First-principles data

## S replacing Ni at the coincidence-site interface joining the (110) face of NiAl to the N-terminated (000-1) face of wurtzite AlN, site of lowest segregation energy, one solute atom per 0.93 nm², near-coincidence match of 8:11 surface cells, in-plane rotation 12.4°, misfit accommodated by straining AlN 3.7% and -2.7%
DFT (r2SCAN) results
remark: an idealized interface, with no sites tried inside the AlN
shortest S-Ni distance from the solute: 2.12 Å
shortest S-Al distance from the solute: 2.41 Å
Bader charge of the S solute: -1.11 e
Voronoi volume of the S solute: 14.1 Å³